DFT results

Calculations on a neutral Pd-site vacancy in RhPd₂In₄ in #139 (vs. pure elements, 28 atoms/cell) with DFT (r2SCAN) yield an E_f of 0.9 eV.
With DFT-PBEsol, we obtain for a neutral vanadium-site vacancy in Ti₂VCN₂ in #139 (vs. pure elements, 30 atoms/cell) an E_f of 4.1 eV.
Calculations on a neutral Te-site vacancy (site 1 of 4) in ordered ZnSe₀.₅Te₀.₅ in #160 (vs. pure elements, 48 atoms/cell) with vdW-DF3-opt1 (remark: doubtful: it includes the strain energy of another functional's geometry) yield an E_f of 3.2 eV.
With DFT-PBEsol, we obtain for a neutral Ta-on-Rh antisite in Ta4Rh3 in P6/mmm (28-atom cell, Ta-rich) an E_f of 0.4 eV.
Calculations on a neutral Cu interstitial in CaCu2Zn2 in I4/mmm (25-atom cell, from the pure elements) with DFT (r2SCAN) yield an E_f of 1.1 eV.
Calculations on a neutral S-on-Te antisite (next to 2 Be) in Be₂Hg₂STe₃ in #25 (vs. pure elements, 32 atoms/cell) with DFT-PBEsol yield an E_f of -0.6 eV.
With DFT-PBEsol, we obtain for a neutral Sn-site vacancy in La₂FeSnO₆ in #148 (vs. pure elements, 40 atoms/cell) (remark: not the ground state) an E_f of 0.3 eV.
Calculations on a neutral Ge-on-P antisite in AuGeP₂ in #122 (vs. pure elements, 32 atoms/cell) with hybrid DFT (HSE06) (remark: doubtful: it includes the strain energy of another functional's geometry) yield an E_f of 0.1 eV.
With MS-PBEl, we obtain for the neutral N interstitial in Mg₂Rh in #63 (36-site supercell, μ_Mg at the Mg-rich limit) (remark: doubtful: it includes the strain energy of another functional's geometry) an E_f of 0.6 eV.
Calculations on a neutral Pt-site vacancy in Pt₂Pd₅ in #12 (28-site supercell, μ_Pd at the Pd-rich limit) with N12 (remark: doubtful: it includes the strain energy of another functional's geometry) yield an E_f of 1.6 eV.
With PET-OMat-S (machine-learned potential), we obtain for a neutral N vacancy in Ca3TlN in Pm-3m (40-atom cell, from the pure elements) an E_f of 1.5 eV.
With DFT (r2SCAN), we obtain for a neutral Se-on-Ga antisite (site 6 of 7) in Ga7AlTe4Se4 in P3m1 (48-atom cell, from the pure elements) (remark: doubtful: it includes the strain energy of another functional's geometry) an E_f of 2.5 eV.
Calculations on a neutral Ca-site vacancy in calcium metagermanate (CaGeO₃) in #148 (vs. pure elements, 40 atoms/cell) with MS1 (remark: doubtful: it includes the strain energy of another functional's geometry) yield an E_f of 8.4 eV.
Calculations on a neutral Pt-site vacancy in MoRh₄Pt₄ in #139 (vs. pure elements, 27 atoms/cell) with hybrid DFT (HSE06) (remark: doubtful: it includes the strain energy of another functional's geometry) yield an E_f of 1.8 eV.
With r2SCAN+rVV10, we obtain for a neutral Ag-on-Ni antisite in AgNi2GaF8 in Cmmm (24-atom cell, from the pure elements) (remark: doubtful: it includes the strain energy of another functional's geometry) an E_f of 2.2 eV.
With DFT-PBEsol, we obtain for a neutral Ir-site vacancy (5-fold site) in La₂Ir₃ZnGe₄ in #21 (vs. pure elements, 30 atoms/cell) an E_f of 1.3 eV.
With DFT (r2SCAN), we obtain for a neutral Sr-site vacancy in ordered Sr₀.₅Ca₀.₅Ga₂ in #216 (vs. pure elements, 48 atoms/cell) an E_f of 1.6 eV.
With DFT-PBEsol, we obtain for a neutral As-on-P antisite in Al2PAs in R-3m (32-atom cell, from the pure elements) an E_f of 0.3 eV.
Calculations on a neutral Al-site vacancy (next to 8 Al and 4 Ta) in TiTaAl₄ in #119 (vs. pure elements, 24 atoms/cell) with PET-OMAD-S (machine-learned potential) yield an E_f of 1.7 eV.
With hybrid DFT (HSE06), we obtain for a neutral S-site vacancy in Sr₃SSe₂ in #164 (vs. pure elements, 24 atoms/cell) an E_f of 5.0 eV.
Calculations on the neutral H interstitial in CaIrSn₃ in #107 (vs. pure elements, 25 atoms/cell) with hybrid DFT (HSE06) (remark: doubtful: it includes the strain energy of another functional's geometry) yield an E_f of -0.1 eV.
With r2SCAN+SOC, we obtain for a neutral Te-site vacancy (4-fold site) in Ru₃Te₈ in #148 (33-site supercell, μ_Ru at the Ru-rich limit) (remark: doubtful: it includes the strain energy of another functional's geometry) an E_f of 3.1 eV.
With SCAN+rVV10, we obtain for a neutral O-site vacancy (4-fold site) in calcium titanate (CaTiO₃) in #74 (vs. pure elements, 40 atoms/cell) (remark: doubtful: it includes the strain energy of another functional's geometry) an E_f of 6.3 eV.
Calculations on a neutral V-on-Ta antisite (site 3 of 3) in Ta4NbVN6 in P-6 (36-atom cell, from the pure elements) with PET-MAD-S 1.6 (machine-learned potential) yield an E_f of 0.7 eV.
With DFT (LDA), we obtain for a neutral Sr interstitial in Sr3RhN3 in P63/m (28-atom cell, from the pure elements) (remark: doubtful: it includes the strain energy of another functional's geometry) an E_f of 0.7 eV.
Calculations on a neutral Pd-on-La antisite in LaPd₇ in #225 (32-site supercell, μ_Pd at the Pd-rich limit) with BEEF-vdW (remark: doubtful: it includes the strain energy of another functional's geometry) yield an E_f of 0.2 eV.
Calculations on a neutral Co-on-Fe antisite in Ta2Fe3Co in R-3m (24-atom cell, from the pure elements) with DFT (r2SCAN) yield an E_f of -0.1 eV.
Calculations on a neutral S-on-Ge antisite (site 3 of 5) in ordered GeS₀.₃₇₅Te₀.₆₂₅ in #8 (vs. pure elements, 32 atoms/cell) with DFT (LDA) (remark: doubtful: it includes the strain energy of another functional's geometry) yield an E_f of 1.1 eV.
Calculations on a neutral Ta vacancy (4-fold site) in Ta2W2S7Te in P1 (24-atom cell, from the pure elements) with DFT (r2SCAN) (remark: doubtful: it includes the strain energy of another functional's geometry) yield an E_f of 4.3 eV.
Calculations on a neutral Y-on-Pt antisite in CaYPt₂ in #123 (vs. pure elements, 32 atoms/cell) with DFT (r2SCAN) (remark: doubtful) yield an E_f of 3.1 eV.
With PET-OMAD-S (machine-learned potential), we obtain for a neutral Cu-on-Au antisite (next to 2 Au and 10 Cu) in Au3Cu7 in P-1 (30-atom cell, Cu-rich) an E_f of 0.1 eV.
Calculations on the neutral H interstitial in InAl₇PAs₇ in #8 (vs. pure elements, 32 atoms/cell) with TM (remark: doubtful: it includes the strain energy of another functional's geometry) yield an E_f of 1.7 eV.